Computed values

intermetallic V8Zn (#139), substitutional Cr on the vanadium site (Cr_{V}) (next to 12 V and 2 Zn), sublattice concentration 1/24 by DFT (LDA) (remark: doubtful: it includes the strain energy of another functional's geometry) -> energy of substitution 0.07 eV
Cd3S2Te (11-20) (#156), slab thickness = 8.5 Å by vdW-DF-cx -> E_vac − E_CBM 4.07 eV
Ga3Al3P5As (#3), neutral antisite P on the Al sublattice (P_{Al}) (next to 1 As and 3 P), 24-atom supercell by DFT (LDA) (remark: doubtful) -> net magnetic moment of the simulation cell (spin only) 0.031 μB
ordered In0.75Ga0.25Se0.25S0.75 (#6), substitutional Pb on the In site (Pb_{In}) (next to 1 In and 3 S), sublattice concentration 1/12 by DFT (r2SCAN) -> calculated widest band gap in the vicinity of the Fermi level 0.914 eV, calculated energy of the lowest unoccupied state relative to the highest occupied state 0.304 eV
intermetallic Au3Cu12Zn11Ag (#42) by r2SCAN+D4+SOC (remark: doubtful) -> D(E) averaged from about 0.4 eV below to about 0.4 eV above E_F 0.290 states/eV per atom
intermetallic Pt2NiZn (100) (#139), slab thickness = 9.7 Å by DFT (r2SCAN) -> calculated electronic band gap 0.00 eV
Zr4NS (I41md) by DFT-PBEsol (remark: without LO-TO splitting) -> highest-frequency Γ mode without LO–TO splitting 510 cm⁻¹
Mg2Hg4S2TeSe3 (#1) by PET-OMat-S+D3(BJ) (machine-learned potential) -> volume per atom 27.9 Å^3/atom
Ga2SiSe (#122) by PET-OMat-S (machine-learned potential) -> formation energy -0.25 eV/atom
Pd2Au6Al, (100) film, about 14 Å thick (on the ordered crystal's own axes), with Pt for the outermost Au by HISS+SOC -> work function Φ 5.17 eV
intermetallic Co2PtNi2 (001) (#12), slab thickness = 12.1 Å by hybrid DFT (HSE06) (remark: doubtful: it includes the strain energy of another functional's geometry) -> surface energy 1.64 J m⁻²
HfGe3Si2N8 (#160), neutral Si vacancy defect (v_{Si}) (6-fold site), 28-atom supercell by hybrid DFT (HSE06) (remark: doubtful: a hybrid seldom loses a moment, so this one has probably kept a false state from its start) -> calculated widest band gap in the vicinity of the Fermi level 1.527 eV, calculated energy of the lowest unoccupied state relative to the highest occupied state 0.695 eV, net magnetic moment of the simulation cell (spin only) 0.000 μB, largest single-site spin moment (m_max) 0.431 μB
intermetallic MoIr6Rh (#187), neutral antisite Rh on the Ir sublattice (Rh_{Ir}) (site 2 of 2), 24-atom supercell by DFT (r2SCAN) -> D(E) averaged from about 0.4 eV below to about 0.4 eV above E_F 0.973 states/eV per atom
intermetallic PtPdNi2 (11-20) (#166), slab thickness = 4.0 Å by EAM (force field) -> surface energy 2.05 J m⁻²
intermetallic Ag2GaAl4 (11-20) (#166), slab thickness = 4.5 Å by DFT (r2SCAN) -> D(E) averaged from about 0.2 eV below to about 0.2 eV above E_F 0.334 states/eV per atom
intermetallic TaSn2 (0001) (#181), slab thickness = 12.3 Å by DFT (r2SCAN) -> calculated electronic band gap 0.00 eV
AgZnHgGaS2Se2 (#8) by DFT-PBEsol -> G_H 19.09 GPa, isotropic Young's modulus in the Voigt–Reuss–Hill (VRH) scheme 51.59 GPa, ω_max(Γ) of the simulation cell 344.6 cm⁻¹, AgHg2GaS2Se2–AgZn2GaS2Se2 mixing energy (Cm endmembers as reference) 6.470 meV/atom, Voigt-Reuss-Hill Poisson ratio ν_VRH 0.351, v_L (polycrystal) 3.743 km/s
trirutile Ta2VO6, substitutional Sn on the vanadium site (Sn_{V}), sublattice concentration 1/4 by DFT (r2SCAN) (remark: not the ground state) -> energy of substitution 4.17 eV
scandium chromium sulfide Sc3CrS6 (#148), substitutional Br on the S site (Br_{S}), Br doping level: 16.7% by PBEsol+SOC -> net magnetic moment of the simulation cell (spin only) 3.999 μB, largest single-site spin moment (m_max) 3.442 μB, maximum magnitude of the site-projected orbital moment 0.021 μB
MgTi5 (P-6m2), (11-20) surface, 4.4 Å film by hybrid DFT (HSE06) (remark: doubtful: it includes the strain energy of another functional's geometry) -> surface energy 1.78 J m⁻²
ordered IrGa0.2Al0.8 (#123), neutral Al vacancy defect (v_{Al}) (site 2 of 2), 40-atom supercell by hybrid DFT (HSE06) -> D(E) averaged from about 0.4 eV below to about 0.4 eV above E_F 0.103 states/eV per atom
PbCd2SeTe2 (Cm), (010) surface, 11.3 Å film by hybrid DFT (HSE06) -> mean nearest-neighbour (NN) spacing 2.759 Å, vertical distance between the film's topmost and bottommost nuclei 9.618 Å, minimum nearest-neighbour distance 2.592 Å
Li3CdTi4Al4Ga4 (#42) by DFT (r2SCAN) -> volume per atom 15.6 Å^3/atom
Sc6Se5 (C2/m), (010) surface, 11.3 Å film by MVS -> work function Φ 3.32 eV